DFT results

harmonic transition-state theory on optB88-vdW//rev-vdW-DF2 predicts that the RuH(a) → Ru(a) + H(a) dissociation step on the Ru(0001) facet (remark: the same calculation in rev-vdW-DF2 missed its lab check on barriers) has a log10 k_fwd (s⁻¹) at 200 °C of 11.8, a log10 k_fwd (s⁻¹) at 300 °C of 12.0, a log10 k_fwd (s⁻¹) at 400 °C of 12.2 and a log10 of the reverse rate constant in s⁻¹ at 300 °C, per site at unit coverages of 10.2. scalar-relativistic r²SCAN gives a neutral Ge atom interacting with a neutral Hf atom in vacuum (lowest electronic state found) an E_HOMO at R = 0.35 Å of -5.38 eV, an E_HOMO at R = 0.4 Å of -6.88 eV, an E_HOMO at R = 0.45 Å of -6.53 eV, an E_HOMO at R = 0.5 Å of -5.77 eV, an E_HOMO at R = 0.6 Å of -4.54 eV and an E_HOMO at R = 0.7 Å of -4.53 eV. r²SCAN ΔSCF on HSE06 geometries predicts that an In atom (bonded to 4 O at 2.00 to 2.12 Å; 1.9 Å into the amorphous InGaZnO4 from the interface) in a stack of amorphous SiO2 on amorphous InGaZnO4 (remark: atoms' shifts narrowly missed their lab check; one small model of the interface) has an EB − ⟨EB⟩ for In 3d (average taken inside the amorphous InGaZnO4) of 0.47 eV. DFT-r2SCAN gives interstitial H near the interface of SiO2 on Si0.75Ge0.25(001) strained to Si (2.0 Å into the amorphous SiO2 from interface 2, bonded to 1 O at charge +1, bonded to 1 H at charge -1) (remark: one site in one model; a metastable level in HSE06; the defect moves or rebonds away from this site; the same calculation in HSE06 missed its lab check) an Et − Ev (+1/0), Si0.75Ge0.25 of 0.29 eV. r²SCAN + T-matrix and Boltzmann transport predicts that Zr replacing Si in β-Si3N4 (P6_3/m) (neutral, averaged over directions) (remark: this method missed its lab check; may not be converged in the phonon mesh; rough, as it's largely extrapolated to long waves; this method makes the pure crystal's conductivity far too high) has a kL (300 K, defect conc. 1e21 cm⁻³) of 23.8 W/m-K. r²SCAN+rVV10 predicts that the reaction Si-N + NH3 → Si-NH2 + H-N of one molecule with one Si-N bond in amorphous hydrogenated silicon nitride (SiN:H) with 20 atomic percent hydrogen (simulation cell Si44N62H26) (mean over 3 typical bonds) (remark: this method missed its lab check on reaction energies; the glass is a bond-switching model; at some sites the attacked bond doesn't fully break) has an overall reaction energy from the free gas molecule and guest-free glass to the product (negative if downhill) of 2.38 eV. DFT (LDA) gives wurtzite AlN doped with 33.3% Lu on the cation sites ((0001) film at -2% biaxial strain, one quasi-random Al32Lu16N48 cell, uniform polarization reversal through the layered hexagonal structure) (remark: not checked against measurements) a ferroelectric switching barrier of 431.8 meV per formula unit, a total energy change on polarization reversal with the dopant configuration frozen of 2.5 meV per formula unit and a half of the polarisation reversal 2P_s along the c-axis of 121.8 μC/cm2. B2GP-PLYP-D3(BJ)//ωB97X-D3(BJ) gives gaseous Ru(NMe2)3⁻ (singlet, anion of: tris(dimethylamido)ruthenium) a singlet–triplet electronic energy gap (ET − ES) of 0.90 eV. RPBE//rev-vdW-DF2 predicts that Ti(CH3CH(CH2)O)(CH3CH(CH3)O) adsorbed on Si/Ti-terminated C54-TiSi2(131) (axes a < b < c) (remark: the same calculation in rev-vdW-DF2 missed its lab check) has an E_form using solid Ti and CH4, H2O and H2 gases as references of 2.17 eV. HSE06 ΔSCF on r²SCAN+rVV10 geometries gives a C atom (in C6H17N2OZr; bonded to 3 H and C; one of 2 alike) of the adsorbed product of the step O-Zr(NEtMe)3* + H2O → O-Zr(NEtMe)2(OH)* + HNEtMe (earlier: Zr(NEtMe)4 binds at O-H and loses NEtMe as HNEtMe) on monoclinic ZrO2(-111) hydroxylated to 4.5 bridged OH groups/nm² (coverage 0.75 per nm²) (remark: not checked against measurements; the product may have lower forms) a core-level C 1s binding-energy shift (relative to C bonded to 3 H and C in gaseous Zr(NEtMe)4) of -0.33 eV. r²SCAN+rVV10 gives a free-standing (001) slab of tetragonal (P42/nmc) Hf0.5Zr0.5O2 with 6 cation layers (indexed on a 3.6 × 3.6 × 5.2 Å cell, Hf and Zr in alternate planes, with 1 × (O replaced by NH) on each face per 26 Å² cell) (remark: not checked against measurements) a mean effective coordination number CN_eff for cation plane 1 from the top surface and its counterpart from the bottom surface of 4.8, a mean effective coordination number CN_eff for cation plane 2 from the top surface and its counterpart from the bottom surface of 6.0 and a mean effective coordination number CN_eff for cation plane 3 from the top surface and its counterpart from the bottom surface of 6.3. PBE0-D3(BJ)//ωB97X-D3(BJ) predicts that the gas-phase dissociative electron attachment e⁻ + Si(OEt)4 → Si(OEt)3 + OEt⁻ (remark: not checked against measurements) has a 0 K thermochemical limit for the reaction of 3.55 eV. r²SCAN+rVV10 gives the band of the Si-O stretch of OH bonded to Hf and Si (mixed with the bend of OH bonded to Si; one mode per cell) at the reacting site after the step O-H* + HfCl4 → O-HfCl3* + HCl on a-SiO2 surface at a coverage of 4.1 OH/nm² (1.5 nm² cell) (remark: not checked against measurements; one small patch, and a learned potential made the glass; the product may have lower forms) an IR intensity per cell with the field normal to the surface of 11 km/mol. DD-PBE0 gives F on O's site in amorphous In-Ga-Zn oxide (In:Ga:Zn = 1:2:1) (at an O site originally bonded to Ga at 1.95 Å, Ga at 1.98 Å, Zn at 2.03 Å, In at 2.16 Å) (remark: a learned potential made the glass; not checked against measurements; one site in one model; the ion has left its site, so it's more like an interstitial near a neutral vacancy; includes a lasting rearrangement of the glass) a transition level ε(+/-) measured down from the CBM of -0.31 eV. r²SCAN ΔSCF on HSE06 geometries predicts that an O atom (bonded to 1 Ga at 1.82 Å, 1 Al at 1.82 Å and 1 In at 2.15 Å; 2.6 Å from the defect's centre; 0.2 Å into the amorphous Al2O3 from the interface) at an O vacancy with added N (charge -1; 2.6 Å into the amorphous Al2O3 from the interface) in a stack of amorphous Al2O3 on amorphous InGaZnO4 (remark: atoms' shifts narrowly missed their lab check; one small model of the interface; includes a wider rearrangement of the stack; the band offset between the layers probably has the wrong sign) has an EB − ⟨EB⟩ for O 1s (average taken inside the amorphous InGaZnO4 without the defect) of 0.22 eV. a collision-limit estimate on CCSD(T)//PBE0-D3(BJ) gives the gas-phase reaction YHCl2 → YCl2 + H (remark: not checked against measurements) a log10 k∞ (s⁻¹), upper bound, 200 °C of -16.9, a log10 k∞ (s⁻¹), upper bound, 300 °C of -11.1 and a log10 k∞ (s⁻¹), upper bound, 400 °C of -7.1. vdW-DF2 predicts that AsCl3(ads) on clean Cu(111) (coverage 1.14 per nm², reacted: split into As (on Cu) and 3 × Cl (on Cu), 3 As-Cl bonds opened) (remark: the same calculation in r2SCAN+rVV10 missed its lab check; other products may be lower) has a reactive adsorption energy relative to the gas-phase molecule (negative = exothermic) of -2.42 eV. DFT-r2SCAN predicts that bulk SiGe (F-43m) in which 3.12% of the silicon sites are occupied by lead (impurity density 7.3×10²⁰ cm⁻³) (ordered alloy, periodic array of neutral dopants, at the undoped r2SCAN lattice, no spin-orbit coupling) (remark: the same calculation in HSE06 missed its lab check) has a calculated Δ(EC − EV) on doping for the host-like band edges of -0.064 eV. RPBE gives Mg substituting for Si at the (110) twin boundary in MnP-type NiSi (one solute atom per 0.68 nm²) (remark: not checked against measurements; the fracture surfaces are metastable) a Rice-Wang ΔW_sep per solute, no solute migration to a better surface site after cleavage (< 0 embrittling) of -0.27 eV. DFT-r2SCAN predicts that an ordered alloy with arsenic at a site fraction x = 1/8 on the nitrogen sublattice of AlN (P6_3mc) (wurtzite structure, neutral Al8N7As cell of symmetry P3m1, in shear on (10-10) along [-12-10], other stresses relaxed) has a bond distance r_Al–N (bond with the largest elongation, shear strain 15.8%) of 2.047 Å, a bond distance r_Al–N (bond with the largest elongation, shear strain 17.5%) of 2.066 Å, a bond distance r_Al–N (bond with the largest elongation, shear strain 19.2%) of 2.088 Å, a bond distance r_Al–N (bond with the largest elongation, shear strain 21%) of 2.113 Å, a bond distance r_Al–N (bond with the largest elongation, shear strain 24.5%) of 2.165 Å and a bond distance r_Al–N (bond with the largest elongation, shear strain 28%) of 2.222 Å. LDA on r²SCAN+rVV10 geometries gives a short-circuited Ru(0001)/Hf0.5Zr0.5O2(111)/Ru(0001) capacitor with a polar Pca2_1 film (6 cation planes thick, ordered alloy, hcp Ru strained to fit the film, abrupt single-domain model, polarization counted from cubic fluorite, with 1/2 O removed for each outermost cation at its top interface, at the top electrode) (remark: the same calculation in r2SCAN+rVV10 missed its lab check; includes any change in the interface's bonding) an n-type SBH difference between polarization states (away from minus toward the electrode) of 0.01 eV. transition-state theory with Eckart tunneling on PBE0-D3(BJ)//ωB97X-D3(BJ) predicts that the gas-phase ligand exchange Cu(iPr-amd) + Al(CH3)3 → Cu(CH3) + Al(iPr-amd)(CH3)2 (iPr-amd: N,N'-diisopropylacetamidinate) (remark: not checked against measurements; in ωB97M-V at 300 °C it's limited by collisions, so only an upper bound; overstated, as the saddle lies below the reactants) has a log₁₀ of the second-order rate constant (cm³ molecule⁻¹ s⁻¹) in the infinite-pressure limit at 100 °C of -9.5, a log₁₀ of the second-order rate constant (cm³ molecule⁻¹ s⁻¹) in the infinite-pressure limit at 200 °C of -9.5, a log₁₀ of the second-order rate constant (cm³ molecule⁻¹ s⁻¹) in the infinite-pressure limit at 300 °C of -9.4 and a log₁₀ of the second-order rate constant (cm³ molecule⁻¹ s⁻¹) in the infinite-pressure limit at 400 °C of -9.4. ωB97M-V/SMD//B3LYP-D4 with 12 explicit outer waters plus a DLPNO-CCSD(T) correction found without them predicts that the displacement of H2O from neutral [PdCl2(H2O)2] by Cl⁻ in water to give the [PdCl3(H2O)]⁻ anion (remark: the same calculation in ωB97M-V/SMD missed its lab check; the method's mean absolute error on like measurements is 2.3 log units) has a common logarithm of the equilibrium binding constant at 25 °C of 3.4. ωB97M-V/C-PCM//B3LYP-D4 predicts that Ga-Sb bond breaking by OH⁻(aq) in GaSb modeled as a GaCl2(H2O)-SbH2 cluster (3 further explicit waters, etchant at 1 mol/L, hydrolysis) (remark: this method missed its lab check; the change with temperature is unreliable; the metal has fewer neighbors than in many solids, so may react far more easily than its film; the metal may hold too few waters; ωB97M-V's barriers on metals are below measured ones) has a log10 k (Eyring, per bond, k in s⁻¹, 80 °C, 1 M etchant) of -12.3.